{"compound": "NaAuC2", "space_group": "P4/mmm", "system": "(110) surface, 7.9 Å film", "method": "r2SCAN+D3(BJ)", "ionization energy [eV]": 5.52}
{"compound": "PdN₂O₆", "system": "neutral O vacancy (site 1 of 3) in a sheet, 36-atom supercell", "method": "SCAN", "remark": "doubtful", "ionization energy [eV]": 7.37}
{"compound": "La2AgP2O", "space_group": "C2/m", "system": "(110) surface, 12.1 Å film", "method": "DFT (r2SCAN)", "ionization energy [eV]": 3.09}
{"compound": "tetragonal KTlCl₄", "space_group": "I4₁/a", "system": "(001) slab, d_slab = 11.3 Å", "method": "DFT (LDA)", "ionization energy [eV]": 7.83}
{"compound": "α-PbO2-type SnO₂", "system": "(110) slab, d_slab = 11.0 Å", "method": "r2SCAN+D3(BJ)-ATM", "ionization energy [eV]": 7.46, "experiment": "SnO2 (P42/mnm): ionisation energy 7.9 eV (valence band maximum relative to vacuum)"}
{"compound": "monoclinic CaBiBS₄", "space_group": "C2/m", "system": "two-dimensional crystal, layer count 2", "method": "HSE06+D3", "ionization energy [eV]": 6.57}
{"compound": "rhombohedral CaSn₂Bi₂", "space_group": "R3̄m", "system": "(0001) slab, d_slab = 8.9 Å", "method": "hybrid DFT (HSE06)", "ionization energy [eV]": 4.01}
{"compound": "InAl2B2As5", "space_group": "R3m", "system": "(11-20) surface, 7.6 Å film", "method": "BEEF-vdW", "ionization energy [eV]": 5.33}
{"compound": "Cd2GeSe4", "space_group": "I-42m", "system": "(101) surface, 21.0 Å film", "method": "DFT (r2SCAN)", "ionization energy [eV]": 6.10}
{"compound": "tetragonal EuHBr", "space_group": "P4/nmm", "system": "(100) slab, d_slab = 4.1 Å", "method": "hybrid DFT (HSE06)", "ionization energy [eV]": 4.64}
{"compound": "monoclinic Ti₂Te₃", "space_group": "C2/m", "system": "(001) slab, d_slab = 17.3 Å", "method": "r2SCAN+SOC", "ionization energy [eV]": 4.48}
{"compound": "orthorhombic MnSbS₂Cl", "space_group": "Pnma", "system": "(010) slab, d_slab = 3.8 Å", "method": "hybrid DFT (HSE06)", "remark": "not the ground state", "ionization energy [eV]": 6.71}
{"compound": "Ga2NP", "space_group": "Cm", "system": "(010) surface, 8.8 Å film", "method": "r2SCAN-L", "ionization energy [eV]": 4.99}
{"compound": "CdHg2Zn2Se5", "space_group": "R3m", "system": "(11-20) surface, 4.2 Å film", "method": "hybrid DFT (HSE06)", "ionization energy [eV]": 6.16}
{"compound": "tetragonal MgLa₂SiO₆", "space_group": "I4/m", "system": "(100) slab, d_slab = 8.0 Å", "method": "optPBE-vdW", "ionization energy [eV]": 6.15}
{"compound": "rhombohedral ScBr₃", "space_group": "R3̄", "system": "two-dimensional crystal, layer count 3", "method": "rVV10", "ionization energy [eV]": 7.22}
{"compound": "Rb2NaIrCl6", "space_group": "P-3m1", "system": "(11-20) surface, 10.5 Å film", "method": "HSEsol", "ionization energy [eV]": 6.34}
{"compound": "CaZnAs", "space_group": "C2/m", "system": "(010) surface, 6.3 Å film", "method": "DFT (PBEsol)", "ionization energy [eV]": 3.53}
{"compound": "CaZnPH", "space_group": "R-3m", "system": "(11-20) surface, 6.0 Å film", "method": "DFT (PBEsol)", "ionization energy [eV]": 4.12}
{"compound": "orthorhombic Cd₅S₃Se₂", "space_group": "Immm", "system": "(100) slab, d_slab = 3.9 Å", "method": "DFT (r2SCAN)", "ionization energy [eV]": 5.79}
{"compound": "LuTeH", "space_group": "P-6m2", "system": "(11-20) surface, 9.6 Å film", "method": "DFT (PBEsol)", "ionization energy [eV]": 4.66}
{"compound": "monoclinic InAlS₂", "space_group": "C2", "system": "(100) slab, d_slab = 20.0 Å", "method": "HSEsol", "ionization energy [eV]": 4.91}
{"compound": "monoclinic Na₂US₃", "space_group": "C2/m", "system": "(010) slab, d_slab = 11.9 Å", "method": "DFT (PBEsol)", "ionization energy [eV]": 3.51}
{"compound": "LiVSi₂O₆ clinopyroxene", "space_group": "C2/c", "system": "(001) slab, d_slab = 9.9 Å", "method": "HISS", "remark": "doubtful: this k-mesh is coarse for a metal", "ionization energy [eV]": 7.75}
{"compound": "K2PdS2", "space_group": "Pbam", "system": "(100) surface, 13.6 Å film", "method": "DFT (r2SCAN)", "ionization energy [eV]": 3.73}
{"compound": "cubic RhBiSe", "space_group": "P2₁3", "system": "(001) slab, d_slab = 12.6 Å", "method": "vdW-DF-cx", "ionization energy [eV]": 4.57}
{"compound": "monoclinic InGa₄As₅", "space_group": "Cm", "system": "(010) slab, d_slab = 6.1 Å", "method": "BEEF-vdW", "ionization energy [eV]": 5.24}
{"compound": "SbTeCl", "space_group": "P3m1", "system": "sheet, 2 layers", "method": "r2SCAN+D3(BJ)", "remark": "doubtful", "ionization energy [eV]": 6.92}
{"compound": "trigonal In₂Ga₂N₃As", "space_group": "P3m1", "system": "(112̄0) slab, d_slab = 5.3 Å", "method": "DFT (r2SCAN)", "ionization energy [eV]": 5.27}
{"compound": "orthorhombic Si₃C₂Ge", "space_group": "Pmn2₁", "system": "(100) slab, d_slab = 9.3 Å", "method": "DFT (r2SCAN)", "ionization energy [eV]": 5.08}
{"compound": "Ba2HfSe4", "space_group": "I4/mmm", "system": "(100) surface, 10.2 Å film", "method": "hybrid DFT (HSE06)", "ionization energy [eV]": 5.00}
{"compound": "Si2CGe", "space_group": "Fmm2", "system": "(110) surface, 4.9 Å film", "method": "hybrid DFT (HSE06)", "ionization energy [eV]": 5.14}